Task: estimate the B2GP-PLYP-D3(BJ)//ωB97X-D3(BJ) result for the gas-phase dissociative electron attachment e⁻ + InMe2(NEtMe) → InMe2⁻ + NEtMe (remark: not checked against measurements).
Answer: E_th (thermochemical, 0 K) 1.48 eV

Task: estimate the B2GP-PLYP-D3(BJ)//ωB97X-D3(BJ) result for the gas-phase DEA pathway of MnCl(CO)4 with MnCl(CO)3⁻ as the ionic fragment and CO as the neutral fragment (remark: not checked against measurements; the double hybrid and the other functionals disagree; spin-contaminated).
Answer: E_th (thermochemical, 0 K) -0.17 eV

Q: What does ωB97M-V//ωB97X-D3(BJ) give for the gas-phase dissociative ionization e⁻ + AlEtCl2 → AlEtCl + Cl⁺ + 2 e⁻ (remark: not checked against measurements)?
A: The E_th (thermochemical, 0 K) is 18.15 eV.

Task: estimate the CCSD(T)//ωB97X-D3(BJ) result for the gas-phase EI fragmentation HfCl(NH2) + e⁻ → [Hf(NH2)]⁺ + Cl + 2e⁻ (remark: not checked against measurements; the spin-orbit correction may lower a closed shell slightly too much).
Answer: E_th (thermochemical, 0 K) 11.55 eV

Q: What does ωB97M-V//ωB97X-D3(BJ) give for the gas-phase dissociative electron attachment e⁻ + n-Si4H10 → Si2H5⁻ + Si2H5 (parent molecule: tetrasilane) (remark: not checked against measurements)?
A: The E_th (thermochemical, 0 K) is 1.29 eV.

Q: What does PBE0-D3(BJ)//ωB97X-D3(BJ) give for the gas-phase dissociative electron attachment e⁻ + MoOCl(NEtMe) → MoOCl + NEtMe⁻ (remark: not checked against measurements; a ground state's spin is unsure)?
A: The E_th (thermochemical, 0 K) is 2.80 eV.

Task: estimate the B2GP-PLYP-D3(BJ)//ωB97X-D3(BJ) result for the gas-phase dissociative electron attachment e⁻ + BH(OMe)2 → BH(OMe) + OCH3⁻ (remark: not checked against measurements).
Answer: E_th (thermochemical, 0 K) 4.28 eV

Task: estimate the CCSD(T)//ωB97X-D3(BJ) result for the gas-phase dissociative electron attachment e⁻ + nPrNH2 → CH3CH2CHNH2⁻ + H (parent molecule: propylamine) (remark: not checked against measurements).
Answer: E_th (thermochemical, 0 K) 4.16 eV